Calculated properties

When BaMgS2 (Pnma) is calculated with DFT-PBEsol, the Θ_D (elastic) is 258.7 K. We ran PET-OMat-S (machine-learned potential) on In4GaBP6 (No. 21) and found that its Θ_D (elastic) is 351.5 K. We ran DFT-PBEsol on CuScSe2 (No. 123) and found that its Θ_D (elastic) is 293.3 K. We ran DFT-PBEsol on Cu4Fe2SiGeS8 (No. 6) and found that its Θ_D (elastic) is 352.5 K. When Zn2SeTe (R-3m) is calculated with DFT-PBEsol, the Θ_D (elastic) is 262.1 K. When BeZnTe2 (Pmc21) is calculated with PET-OMat-S+D3(BJ) (machine-learned potential), the Θ_D (elastic) is 262.2 K. We ran DFT-HSE06 on K3F2Br (Immm) and found that its Θ_D (elastic) is 228.8 K. When RbTaSI3Cl (P1) is calculated with DFT-PBEsol, the Θ_D (elastic) is 113.2 K. When Cs3KAg4O4 (No. 1) is calculated with DFT-PBEsol, the Θ_D (elastic) is 128.7 K. We ran DFT-PBEsol on SrCO3 (strontium carbonate) (No. 44) and found that its Θ_D (elastic) is 300.0 K. We ran DFT-PBEsol on Sn2Si3C4Ge (No. 160) and found that its Θ_D (elastic) is 538.7 K. We ran DFT-PBEsol on Mo2CGe (No. 160) and found that its Θ_D (elastic) is 431.9 K. We ran vdW-DF2 on RbAgF2 (No. 166) and found that its Θ_D (elastic) is 120.1 K. We ran DFT-PBEsol on CaAlSbO (P63mc) and found that its Θ_D (elastic) is 343.0 K. When BaSrSeTe (R3m) is calculated with WC, the Θ_D (elastic) is 213.9 K. When CuYGeS4 (No. 82) is calculated with DFT-PBEsol, the Θ_D (elastic) is 278.7 K.